Simulation summary

## Ti6AlSn in P-6m2, 1 + 1 superlattice
hybrid DFT (HSE06) results
enthalpy of formation: -0.3 eV/atom

## BCRu2 in P-6m2, 2:2 superlattice
RPA@r2SCAN results
enthalpy of formation: 0.1 eV/atom

## AgAs2CuO2Th2 in P-4m2
SevenNet-l3i5 (machine-learned potential) results
enthalpy of formation: -1.9 eV/atom

## In4N2PSb in I-4
DFT (r2SCAN) results
enthalpy of formation: -0.1 eV/atom

## La-Y-Rh-In compound LaYRh2In4 in Amm2, 1:1 superlattice
DFT-PBEsol results
enthalpy of formation: -0.7 eV/atom

## TaNbS4 in P-3m1, 2 + 2 superlattice
HSE06+D3(BJ) results
enthalpy of formation: -1.3 eV/atom

## hafnium tantalum silicide HfTaSi in Pnma
AM05 results
enthalpy of formation: -0.8 eV/atom

## lanthanum iron palladium antimonide LaFePdSb2 in P4/nmm
optB88-vdW results
remark: doubtful: it includes the strain energy of another functional's geometry
enthalpy of formation: -0.5 eV/atom

## Zr-Ti-Mn compound ZrTiMn4 in F-43m
WC results
remark: doubtful: it includes the strain energy of another functional's geometry
enthalpy of formation: -0.3 eV/atom

## As2Au3CsKRb in R-3m, 2:2 superlattice
PET-OMAD-S+D3(BJ) (machine-learned potential) results
enthalpy of formation: -0.4 eV/atom

## AlCo2GaMn2Pt2 in P-4m2, 1:1 superlattice
mBEEF results
remark: doubtful: it includes the strain energy of another functional's geometry
enthalpy of formation: -0.7 eV/atom

## Zr2V3W in R-3m
DFT-PBEsol results
enthalpy of formation: 0.0 eV/atom

## Ta-Fe-Ni-Zn compound TaFe2Ni2Zn in P-4m2, 2:2 superlattice
hybrid DFT (HSE06) results
remark: doubtful: it includes the strain energy of another functional's geometry
enthalpy of formation: 0.0 eV/atom

## Nb-Ga compound NbGa in I41/amd
DFT (r2SCAN) results
enthalpy of formation: -0.4 eV/atom

## Ba-Mg-Cu-In compound BaMg2CuIn in I4mm
vdW-DF2 results
remark: doubtful: it includes the strain energy of another functional's geometry
enthalpy of formation: -0.2 eV/atom

## Pb3SSeSnTe2 in Cm, 1:1 superlattice
DFT (LDA) results
remark: doubtful: it includes the strain energy of another functional's geometry
enthalpy of formation: -0.4 eV/atom

## Ti-Nb-Bi compound TiNbBi in P4/nmm
DFT-PBEsol results
enthalpy of formation: -0.1 eV/atom

## Ge3Pt4SiTa2Zr2 in P1, 2:2 superlattice
PET-OMAD-S (machine-learned potential) results
enthalpy of formation: -0.8 eV/atom

## Nb-Ag-Ir-Cu compound NbAgIrCu in Pmmm
mBEEF results
remark: doubtful: it includes the strain energy of another functional's geometry
enthalpy of formation: 0.1 eV/atom

## AlAsPTl in Pmm2
DFT (r2SCAN) results
enthalpy of formation: -0.2 eV/atom

## CsNiS2 in R-3m
DFT (r2SCAN) results
enthalpy of formation: -0.6 eV/atom

## A15 Cr3Rh
DFT (r2SCAN) results
enthalpy of formation: 0.3 eV/atom

## delafossite AgScO2 in R-3m
MACE-MPA-0 (machine-learned potential) results
enthalpy of formation: -2.4 eV/atom

## iron platinum palladium silicide Fe2PtPdSi2 in P4mm
PET-OMat-S (machine-learned potential) results
enthalpy of formation: -0.5 eV/atom

## L10 IrV in P4/mmm
PET-OMat-S (machine-learned potential) results
enthalpy of formation: -0.5 eV/atom

## PSi, 2D slab
PET-OMat-S+D3(BJ) (machine-learned potential) results
enthalpy of formation: -0.1 eV/atom

## L12 Pd3Sn
DFT (r2SCAN) results
enthalpy of formation: -0.5 eV/atom

## Ta-Ti-Ir compound TaTiIr10 in Pmmm, 1:1 superlattice
DFT-PBEsol results
enthalpy of formation: -0.4 eV/atom

## niobium gallium carbide Nb2GaC in R3m
PET-MAD-S 1.6 (machine-learned potential) results
enthalpy of formation: -0.6 eV/atom

## At2Sr in P-3m1
r2SCAN+rVV10 results
remark: doubtful: it includes the strain energy of another functional's geometry
enthalpy of formation: -1.9 eV/atom

## Mo-Al-Pt compound Mo6AlPt in Pm-3, 1:1 superlattice
hybrid DFT (HSE06) results
remark: doubtful: it includes the strain energy of another functional's geometry
enthalpy of formation: -0.2 eV/atom

## MgN2Si in Cm
RPA@r2SCAN results
enthalpy of formation: -1.2 eV/atom